DFT results

compound; symmetry; system; method; remark; result
θ-Al2O3; C2/m; neutral O vacancy (site 1 of 3), 30-atom cell, O-rich; r²SCAN; doubtful; formation energy E_f 6.89 eV
ordered Sn0.25Ge0.75; C2; neutral Ge vacancy (site 3 of 5), calculated in a cell of 36 atoms; DFT-LDA; -; mean density of states in a window of roughly ±0.4 eV centred on EF 0.220 states/eV per atom
Li5AgO4; C2/m; -; r²SCAN; -; CBM effective mass 1.00 m0
La5Ga2; C2/c; -; vdW-DF-cx; -; mean density of states in a window of roughly ±0.4 eV centred on EF 1.284 states/eV per atom
Ni2Cu(001) surface; C2/c; 8.1 Å thick; GGA-PBEsol; -; "mean density of states in a window of roughly ±0.2 eV centred on EF 1.649 states/eV per atom; spin polarization P close to the Fermi level -77.29 %; largest atomic spin magnetic moment 0.548 Bohr magnetons"
Mg2Cu; Fddd; (010) surface, 8.9 Å film; BEEF-vdW; -; mean density of states in a window of roughly ±0.2 eV centred on EF 0.406 states/eV per atom
Ta5W(110) surface; P4/mmm; 9.2 Å thick; WC; doubtful; mean density of states in a window of roughly ±0.2 eV centred on EF 1.010 states/eV per atom
La2Fe2GeSi; P4mm; neutral Ge-on-Si antisite, calculated in a cell of 24 atoms; r²SCAN; -; mean density of states in a window of roughly ±0.4 eV centred on EF 0.830 states/eV per atom
Ba2IrGa; R3m; -; r²SCAN; -; "lattice constant a 4.419 Å; c-axis lattice parameter 26.66 Å; ρ 5.927 g/cm^3; mean nearest-neighbor separation 2.943 Å; mean Ga–neighbor distance (3 nearest neighbors) 2.552 Å"
La2Ir4CuAs3; P-4m2; neutral La vacancy, 30-atom cell, chemical potentials of the pure elements; HSE; doubtful: it includes the strain energy of another functional's geometry; formation energy E_f 5.33 eV
Au4In2SnSb; I4/mmm; (100) surface, 5.6 Å film; GGA-PBEsol; doubtful; mean density of states in a window of roughly ±0.2 eV centred on EF 0.373 states/eV per atom
MgPb3S4; R-3m; neutral Pb vacancy (site 2 of 2), 32-atom cell, from the pure elements; PET-OMat-S (machine-learned potential); -; formation energy E_f 1.98 eV
fluorite NpO2(110) surface; -; 9.4 Å thick; TASK; -; largest atomic spin magnetic moment 3.234 Bohr magnetons
Ga3Al5As4Sb4; R3m; Si substituting for Sb (site 4 of 4), 1 in 12; r²SCAN; doubtful; "net spin magnetization integrated over the cell 0.250 Bohr magnetons; largest atomic spin magnetic moment 0.041 Bohr magnetons"
LiLaGe2; Pnma; neutral La vacancy, calculated in a cell of 32 atoms; HSE12s; -; mean density of states in a window of roughly ±0.4 eV centred on EF 0.190 states/eV per atom
Ru2NiCu; P2/m; -; rev-vdW-DF2; -; mean density of states in a window of roughly ±0.4 eV centred on EF 1.242 states/eV per atom